Simulation summary

[revPBE0] barium zirconium titanium oxide (Ba2ZrTiO6) [Fm-3m]: calculated direct gap Eg,dir = 4.673 eV